DFT results

Within LDA on r²SCAN+rVV10 geometries, a vacuum-separated HfO2 (010) slab containing 6 cation planes and constructed from the non-centrosymmetric orthorhombic structure (space group Pca2_1) (polar axis ∥ c, adsorbate-free) (remark: not checked against measurements) is found to have a surface energy (mean of both faces) of 2.13 J m-2, an E − E(bulk monoclinic P21/c) of 632.1 meV per cation, a bulk energy difference ΔE, parent phase minus monoclinic (P21/c) phase of 48.6 meV per cation and an absolute vacuum-level difference between the two surfaces of 0.00 eV. Within PBE0-D3(BJ), the gas-phase reaction Si(CH3)3(N(C(CH3)(NCH3))(CH3)) → HMe-amd + Si(CH2)(CH3)2 (HMe-amd: N,N'-dimethylacetamidine) (remark: the same calculation in ωB97M-V missed its lab check on main-group barriers; the saddle lies below the separated products) is found to have an enthalpy barrier at 298 K for one step of 259.9 kJ mol⁻¹ and an activation entropy at 298 K and 1 bar (one step) of -12 J/(mol K).